First-principles data

The Ca–Mg complex (Ca_La–Mg_Al) in rhombohedral perovskite AlLaO3 was studied in PBE0 (remark: the host may rearrange around Ca_La–Mg_Al(+1); a level of Ca_La–Mg_Al may be missing), where its E(+1/0) - E_VBM equals 0.69 eV.

BiZn2Y5 (#140) was studied in r2SCAN, where its Curie-Weiss temperature θCW equals 6.3 K.

FeNiLa3S7 (#173) was studied in r2SCAN, where its mean-field ordering temperature equals 171 K and its magnon bandwidth equals 48 meV.

Cu4Mg9Y11 (#65) was studied in r2SCAN, where its principal EFG component Vzz at the Cu site equals 3.98 ×10²¹ V/m², its EFG asymmetry (Cu) equals 0.58, its magnitude of the Cu quadrupole coupling constant equals 21.2 MHz and its maximum copper nuclear quadrupole resonance (NQR) frequency equals 11.2 MHz.

Within r2SCAN + SOC, CsAgMnBr4 (P21/m) is found to have a μ_orb of Mn (spins ∥ b) of 0.015 μB and an orbital magnetic moment of manganese with spins along [1 0 −0.19] of 0.013 μB.

Within r2SCAN, Zn5PdIr2Mg2 (#127) is found to have a magnitude of the Ir quadrupole coupling constant of 185 MHz and a maximum iridium nuclear quadrupole resonance (NQR) frequency of 95.3 MHz.

Within r2SCAN, amorphous SiO2 with a CoTi metal gate (remark: a learned potential made the glass) is found to have an unrelaxed W_sep of 1.864 J/m^2.

MoIrSe4 (#1) was studied in r2SCAN+rVV10, where its electron effective mass at 21° from [10−1] equals 1.6 m_e, its electron effective mass at 8° from [101] equals 3.1 m_e and its electron effective mass at 12° from the normal to the ac plane equals 4.6 m_e.

The 193Ir Mössbauer spectrum of IrGdBa3O6 (#167) was studied in r2SCAN, where its electric quadrupole splitting at the iridium nucleus equals 0.68 mm/s, its principal EFG component Vzz at the Ir site equals 4.44 ×10²¹ V/m² and its EFG asymmetry (Ir) equals 0.00.

UCe2Na2S6 (#12) was studied in r2SCAN+rVV10, where its theoretical energy band gap equals 0.21 eV.

Within r2SCAN+rVV10, the 193Ir Mössbauer spectrum of IrFeCl6 (#163) is found to have an electric quadrupole splitting at the iridium nucleus of 0.05 mm/s, a principal EFG component Vzz at the Ir site of 0.36 ×10²¹ V/m² and an EFG asymmetry (Ir) of 0.00.

Within PBE+D3, Cu2Mg (#227) is found to have a C33 of 154 GPa, a C44 of 54.7 GPa and a C66 of 54.7 GPa. When it is measured, the C44 is 42.3 GPa.

TiPtGa2 (Cmcm) was studied in r2SCAN, where its principal EFG component Vzz at the Pt site equals 13.5 ×10²¹ V/m² and its EFG asymmetry (Pt) equals 0.24.

Bi2Y2La (#127) was studied in r2SCAN+rVV10, where its lanthanum 5d density of states at the Fermi energy per eV per lanthanum atom equals 0.62, its lanthanum 4f density of states at the Fermi energy per eV per lanthanum atom equals 0.049, its yttrium 4d density of states at the Fermi energy per eV per yttrium atom equals 0.48, its bismuth 6s density of states at the Fermi energy per eV per bismuth atom equals 0.004 and its bismuth 6p density of states at the Fermi energy per eV per bismuth atom equals 0.052.

Within r2SCAN+rVV10, the 197Au Mössbauer spectrum of SrLaAuSe3 (Pnma) is found to have an electric quadrupole splitting at the gold nucleus of -1.07 mm/s, a principal EFG component Vzz at the Au site of -9.11 ×10²¹ V/m² and an EFG asymmetry (Au) of 0.84.

Within r2SCAN + SOC, Pt2NiCo (#47) is found to have a μ_orb of Ni (spins ∥ b) of 0.057 μB, a μ_orb of Pt (spins ∥ b) of 0.083 μB, a local orbital moment on Co for spin quantisation along the a axis of 0.047 μB and a local orbital moment on Ni for spin quantisation along the a axis of 0.039 μB.